Simulation summary

4H-SiC in P63mc, O on C's site next to P on C's site, 4H polytype, charge +1, on the C site with 4 Si at 1.89 Å, atom: P with 4 Si at 2.16 to 2.24 Å, part of the defect / PBEsol ΔSCF on r2SCAN geometries (remark: such values missed their lab check, which had only other elements) / P 2p binding energy minus that of phosphorus substituting for silicon in charge state +1 -2.82 eV